## monoclinic As₂PTe₃ (Cm)
r²SCAN+D3(BJ) results
energy of formation: 0.10 eV/atom

## orthorhombic Ti₆VRh₅ (Cmmm), (010) slab, film 6.4 angstroms in thickness
hybrid DFT (HSE06) results
calculated band gap: 0.00 eV

## trigonal MgRh₃In₂ (P3̄m1), Pb-for-In substitution, 1-in-12 replacement
DFT (r2SCAN) results
substitution energy: 0.92 eV

## tetragonal TiNbAl₆ (P4/mmm)
hybrid DFT (HSE06) results
calculated band gap: 0.00 eV

## ScTi4Ir5 (P4/mmm), (110) surface, 8.3 Å film
r²SCAN+SOC results
work function: 4.35 eV

## Ba₄CaTe₅, (112̄0)-cut slab, roughly 10 Å in thickness, corresponding to a {110} face of the cubic parent
DFT-LDA results
calculated smallest direct gap: 2.045 eV

## cubic KNa₂P (Fm3̄m), (110) slab, film 10.1 angstroms in thickness
DFT (r2SCAN) results
calculated band gap: 0.56 eV

## cubic Cs₂MnBr₆ (Fm3̄m)
hybrid DFT (HSE06) results
mean electron mass: 0.69 m_e

## Al4NP3 (Amm2), Zn substituting for Al (next to 4 P), 1 in 24
DFT (r2SCAN) results
lattice constant a: 3.655 Å
lattice constant b: 7.402 Å
lattice constant c: 10.37 Å
mean distance from the doped site to its 4 nearest neighbours: 2.272 Å
change in volume per atom: -0.421 %

## TiPtNiZn (I-4m2), (100) surface, 5.7 Å film
rMS-RPBEl results
remark: doubtful: it includes the strain energy of another functional's geometry
surface energy: 2.10 J/m2

## tetragonal Mg₅Zr₄ (I4/mmm)
EAM (force field) results
bulk modulus: 81 GPa

## monoclinic Hf₂Ta₂C₃ (C2/m), (001) slab, film 10.6 angstroms in thickness
hybrid DFT (HSE06) results
calculated band gap: 0.00 eV